With r²SCAN+rVV10, we obtain for a single Ir adatom on fcc Co(100) (remark: this method missed its lab check on barriers; probably depends on the cell's size) an Ea (exchange mechanism, adatom with surface atom) of 1.806 eV.